First-principles data

| Compound | Symmetry | Method | Remark | Volume [Å³/atom] |
|---|---|---|---|---|
| Hg3Zn3Se3STe2 | Cm | Stillinger-Weber (force field) | - | 26.7 |
| Na4SiCN4 | No. 12 | SevenNet-0 (machine-learned potential) | doubtful | 14.9 |
| SnAg4SiS2Te4 | No. 8 | DFT-r2SCAN | - | 28.4 |
| Hg2ZnAu2Y2 | No. 8 | HSE12 | - | 21.7 |